Calculated properties

ordered Rb1.5Na0.5MnCl4 (space group P-3m1, No. 164) by HSE06 => theoretical band gap 5.32 eV
C10H26O6P2Sn (space group P-1, No. 2) by r²SCAN+rVV10 => elastic constant (C24) 1.0 GPa, elastic constant (C25) 1.4 GPa, elastic constant (C26) 3.2 GPa, elastic constant (C34) -5.9 GPa, elastic constant (C35) -2.4 GPa, elastic constant (C36) -0.4 GPa
RbBe2MnCl8 (space group P-1) by r²SCAN+U+rVV10 => magnetisation 0.17 T
Cu2PdIn (space group F-43m, No. 216) by r2SCAN => electrons per atom (filled shells, Cu 3d) 9.8, band centre from the Fermi level (filled shells, Cu 3d) -2.90 eV, electrons per atom (filled shells, Pd 4d) 9.4, band centre from the Fermi level (filled shells, Pd 4d) -3.33 eV, electrons per atom (filled shells, In 5s) 1.2, band centre from the Fermi level (filled shells, In 5s) -6.57 eV